Crystal; Symmetry; Method; d ln μ/d ln V of the magnetic moment μ; Bulk modulus of elasticity [GPa]
Mn₃Ta₂S₈; #55; r²SCAN; 0.29; 23.8
HfTi₂Al; #63; r²SCAN; 9.69; 109
MnSiTe₃; #148; r2SCAN+rVV10; 0.19; 24.5
Cu₂MnAlSe₄; #121; r²SCAN; 0.48; 65.8
MgCrTeO₆; #163; r²SCAN; 1.34; 185
MnCo5Ga4; P4/mmm; r²SCAN; 1.63; 175
Co₄PdAl₅; #123; r²SCAN; 2.86; 175
Sc₅Ga₂Ge; #140; r²SCAN; 4.46; 77.6
Ag3CrF6; R-3c; r2SCAN+U; 0.01; 32.4
Ti7In3; C2/m; r²SCAN; 1.67; 102
Ti₂FeIr; #123; r²SCAN; 2.78; 185
VCr₃Rh₁₂; #123; r²SCAN; 1.88; 239
Fe3Ni5; Cmmm; r²SCAN; 0.40; 205
Y₆IrBi₂; #189; r2SCAN+rVV10; 0.09; 66.7
MgCrB4; I-4m2; r²SCAN; 3.33; 196
Ti₃Rh₂Pd; #123; r²SCAN; 1.48; 180
Co₂VSe₄; #8; r²SCAN; 0.92; 81.5
Sc2Ti2Sb2N; I4/mmm; r²SCAN; 4.87; 100
MoCr5; Cmmm; r²SCAN; 2.06; 126
Ti2PdCu; P4/mmm; r²SCAN; 0.95; 143
Ti₁₀Ga₆N; #162; r²SCAN; 1.41; 133
Zr₆VSb₂; #189; r²SCAN; 7.11; 101
Sr₈GaRh₃O₁₆; #121; r²SCAN; 0.10; 130
FePd₂Au; #123; r²SCAN; 0.20; 175
MnIr₆Al₅; #65; r²SCAN; 0.31; 245
Sr₅Ca₂Zn; #55; r²SCAN; -0.20; 14.5
MoNiPt₆; #12; r²SCAN; 2.24; 259
Pd₃Pt₄; #71; r²SCAN; 5.42; 225
Rh2NiGa; P4/mmm; r²SCAN; 0.93; 220
Sr₃AgO₄; #123; r²SCAN; 0.29; 94.3
Zr2Co2Ag; P4/mbm; r²SCAN; 1.61; 128
MnAu₃Zn₂; #123; r²SCAN; 0.31; 129